[DFT (LDA)] WReAl2Ge2 (P4mm, tetragonal): compression modulus = 201 GPa
[DFT (PBEsol)] KAg3GaTa3O12 (P2_1/m, monoclinic), neutral V_O center, O-rich: formation energy = 0.30 eV
[DFT (r2SCAN)] CaLuCuS3 (Pnma): rigidity modulus = 36 GPa, elastic modulus = 92 GPa
[r2SCAN+U+rVV10] Fe2O(NO3)4 (C2, monoclinic): crystal density = 2.76 g/cm3, decomposition energy ΔE_d (compound minus competing phases) = 16 meV atom⁻¹
[DFT (r2SCAN)] TiAl3-type TaNi3, (110) surface, no spin: E_surf = 2.95 J/m²
[DFT (PBEsol)] Ga2Ge2O7 (Fd-3m): compression modulus = 218 GPa
[r2SCAN+rVV10] K2Sc8S9 (P6_3/mmc, hexagonal): calculated band-gap energy = 0.00 eV
[hybrid DFT (HSE06)] TiAs2O5 (Pbcn): V/N = 13.0 Å^3/atom
[a learned potential, on a structure that the potential relaxed and DFT didn't] La2PdI (P4/mmm, tetragonal): MLIP-relaxed volume (no DFT relaxation) = 27.64 Å^3/atom, energy of formation ΔE_f from a machine-learned interatomic potential at the geometry optimized with that potential rather than DFT = -0.880 eV atom⁻¹, MLIP energy above competing phases (MLIP-relaxed structure, no DFT relaxation) = 166 meV atom⁻¹
[vdW-DF-cx] W4As3S8 (P-3, trigonal): V/N = 20.0 Å^3/atom
[r2SCAN+U, scaled to measurement] ordered Mg1.5Zn0.5NF (Imm2, orthorhombic): Mn²⁺ emission energy (r2SCAN+U) = 1.70 eV
[r2SCAN+rVV10] BiGaF8 (C2/m): m_e* = 1.15 m₀
[DFT (r2SCAN)] Ni5Al6 (Immm, orthorhombic): compression modulus = 158 GPa
[DFT (r2SCAN)] Al3F11 (I4_1/amd, tetragonal): crystal density = 2.85 g/cm3, decomposition energy ΔE_d (compound minus competing phases) = 15 meV atom⁻¹, cohesive energy per atom = 4.75 eV atom⁻¹
[hybrid DFT (HSE06)] Bi2CdO4 (C2/m, monoclinic): calculated band-gap energy = 3.16 eV
[DFT (r2SCAN)] 312 MAX phase Zr3SnC2, (0001) surface: E_surf = 1.95 J/m²